Computed values

1. the gas-phase dissociative electron attachment e⁻ + Si(allyl)Cl3 → Si(allyl)Cl2 + Cl⁻: PBE0-D3(BJ)//ωB97X-D3(BJ) (remark: not checked against measurements) thermochemical threshold energy at 0 K 1.14 eV
2. dissociative attachment process e + CH3CF2 → F + CH3CF⁻ in the gas phase, parent molecule: 1,1-difluoroethyl radical: PBE0-D3(BJ)//ωB97X-D3(BJ) (remark: not checked against measurements) thermochemical threshold energy at 0 K 4.49 eV
3. dissociative electron ionisation of an isolated HfCl2(OH) molecule into HfCl2⁺, neutral OH and 2 outgoing electrons: B2GP-PLYP-D3(BJ)//ωB97X-D3(BJ) (remark: not checked against measurements) thermochemical threshold energy at 0 K 13.19 eV
4. the gas-phase dissociative ionization e⁻ + Hf(NMe2)3(OiPr) → Hf(NMe2)2(OiPr) + NMe2⁺ + 2 e⁻: PBE0-D3(BJ)//ωB97X-D3(BJ) (remark: not checked against measurements; a ground state's spin is unsure; the ion is taken intact, though it has a lower isomer) thermochemical threshold energy at 0 K 12.59 eV
5. gas-phase dissociative electron attachment e⁻ + MgCl(NHMe) → Mg(NHMe)⁻ + Cl: r2SCAN-D4//ωB97X-D3(BJ) (remark: not checked against measurements) thermochemical threshold energy at 0 K 3.81 eV
6. dissociative ionization of gaseous SeCl(SH) into Se(SH) + Cl⁺ + 2 e⁻ by electron impact: ωB97M-V//ωB97X-D3(BJ) (remark: not checked against measurements) thermochemical threshold energy at 0 K 15.38 eV
7. gas-phase dissociative electron attachment e⁻ + GeMe3(OSiH3) → GeMe3⁻ + SiH3O: r2SCAN-D4//ωB97X-D3(BJ) (remark: not checked against measurements) thermochemical threshold energy at 0 K 3.45 eV
8. reaction TiCl(NH2)3(g) + e⁻ → TiCl(NH2)2(g) + NH2⁺(g) + 2e⁻: CCSD(T)//ωB97X-D3(BJ) (remark: not checked against measurements; some of this molecule's thresholds have a large triples correction) thermochemical threshold energy at 0 K 14.86 eV